compound  case  method  lowest Γ-point phonon frequency excluding acoustic modes (imaginary reported as negative) [cm⁻¹]
Bi2O2ClBr  ultrathin sheet, under an in-plane biaxial strain of +1%  DFT-LDA  61.38